DFT results

Zr$_6$Sn$_2$O (zirconium tin oxide) [P4/mnc, #128], (100) surface
functional: DFT-r2SCAN
surface energy: 1.6 J/m²

Heusler InNi$_2$Ti, (110) surface, spin polarization neglected
functional: DFT-r2SCAN
surface energy: 1.6 J/m²

Cu$_2$BeSnTe$_4$ (copper beryllium tin telluride) [I$\bar{4}$2m, #121], (001) surface
functional: DFT-r2SCAN
surface energy: 0.4 J/m²

SiTe [Pnma, #62], (100) surface
functional: r²SCAN+rVV10
surface energy: 0.2 J/m²

TbMn$_4$Si$_2$ (terbium manganese silicide) [P4$_2$/mnm, #136], (210) surface
functional: DFT-r2SCAN
surface energy: 1.8 J/m²

Ca-Ni-Al compound CaNi$_2$Al [Fm$\bar{3}$m, #225], (111) surface, spin polarization neglected
functional: DFT-r2SCAN
surface energy: 0.7 J/m²

Bi4O7 [P-1], (-112) surface
functional: DFT-r2SCAN
remark: perhaps lowered by a distortion
surface energy: 0.7 J/m²

Ti-W-Ir compound Ti$_4$WIr$_3$ [Im$\bar{3}$m, #229], (321) surface
functional: DFT-r2SCAN
surface energy: 2.6 J/m²

BCHf$_2$ [Cmcm, #63], (101) surface
functional: DFT-r2SCAN
surface energy: 2.1 J/m²

monoclinic N$_2$O$_4$ [P2$_1$/c, #14], (11$\bar{2}$) surface
functional: r²SCAN+rVV10
surface energy: 0.2 J/m²

AlC$_2$Ta$_3$ MAX phase, (10$\bar{1}$0) surface
functional: DFT-r2SCAN
surface energy: 2.3 J/m²

Sr$_3$Bi$_5$O$_{12}$ (strontium bismuth oxide) [Ia$\bar{3}$d, #230], (211) surface
functional: DFT-r2SCAN
remark: perhaps lowered by a distortion
surface energy: 0.2 J/m²

CaLa2Se4 [I-42d], (100) surface
functional: r²SCAN+rVV10
remark: may be polar
surface energy: 1.1 J/m²

Zr2N [P42/mnm], (211) surface
functional: DFT-r2SCAN
surface energy: 2.2 J/m²

InGaSnO$_5$ (indium gallium tin oxide) [P2/m, #10], (20$\bar{3}$) surface
functional: DFT-r2SCAN
remark: may be polar
surface energy: 1.1 J/m²

In6TeO12 [R-3], (0001) surface
functional: r²SCAN+rVV10
surface energy: 1.0 J/m²

Lu$_2$MoO$_6$ (lutetium molybdenum oxide) [C2/c, #15], (42$\bar{1}$) surface
functional: DFT-r2SCAN
surface energy: 0.9 J/m²

Ca$_2$FeTaO$_6$ (calcium iron tantalum oxide) [P2$_1$/m, #11], (121) surface
functional: DFT-r2SCAN
surface energy: 1.1 J/m²

Bi$_2$Te$_3$ (bismuth telluride) [R$\bar{3}$m, #166], (0001) surface
functional: r²SCAN+rVV10
surface energy: 0.1 J/m²

LaSnO (lanthanum tin oxide) [P4/nmm, #129], (113) surface
functional: r²SCAN+rVV10
surface energy: 0.9 J/m²

Ca-Mg-Ni compound Ca$_3$Mg$_2$Ni$_{13}$ [R$\bar{3}$m, #166], (0001) surface
functional: r²SCAN+rVV10
surface energy: 1.7 J/m²

Hf$_8$C$_5$ (hafnium carbide) [R$\bar{3}$m, #166], (0001) surface
functional: DFT-r2SCAN
surface energy: 2.5 J/m²

C$_3$NSc$_8$ [R$\bar{3}$m, #166], (01$\bar{1}$2) surface
functional: DFT-r2SCAN
surface energy: 1.2 J/m²

Ta$_2$Cr$_2$C$_3$ (tantalum chromium carbide) [C2/m, #12], (201) surface
functional: DFT-r2SCAN
surface energy: 2.0 J/m²